Calculated properties

intermediate of the gas-phase ligand exchange Rh(hfac)(CO)2 + AlCl3 → RhCl(CO)2 + Al(hfac)Cl2, singlet, with both the old and the new bonds; hfac: hexafluoroacetylacetonate
functional: PBE0-D3(BJ)//ωB97X-D3(BJ)
remark: not checked against measurements
enthalpy at 298 K relative to the separated reactants: -104.0 kJ/mol

α-Al2O3 in R-3c, Pb on Al's site, net spin 1 μB at charge 0 and 0 μB at charge -1
functional: HISS
remark: such barriers missed their lab check, and real ones can be far lower
classical capture barrier from the configuration-coordinate curves (electron capture at charge 0): 1.47 eV
Marcus capture barrier (electron capture at charge 0): 1.67 eV
Marcus capture barrier (hole capture at charge -1): 2.15 eV

clean GaAs(110), strained by +3.0% in its plane, neutral Sb atom on As's site, 1.44 nm² cell
functional: HSE06-D3(BJ)//r2SCAN+rVV10
remark: r2SCAN+rVV10 missed its lab check
segregation energy from the sixth atomic layer to the top atomic layer (negative if favourable): -0.21 eV
segregation energy from the sixth atomic layer to the second atomic layer (negative if favourable): -0.01 eV
segregation energy from the sixth atomic layer to the third atomic layer (negative if favourable): -0.05 eV
segregation energy from the sixth atomic layer to the fourth atomic layer (negative if favourable): -0.02 eV

gaseous SiH2(NCMe), name: (acetonitrile)dihydridosilicon
functional: binary-encounter-Bethe (BEB) theory on G0W0 levels//ωB97X-D3(BJ)
remark: not checked against measurements
electron-impact ionization rate coefficient (Maxwellian electrons, kT = 2 eV): 1.2e-15 m³/s
electron-impact ionization rate coefficient (Maxwellian electrons, kT = 3 eV): 6.2e-15 m³/s
electron-impact ionization rate coefficient (Maxwellian electrons, kT = 5 eV): 2.7e-14 m³/s
electron-impact ionization rate coefficient (Maxwellian electrons, kT = 10 eV): 1.1e-13 m³/s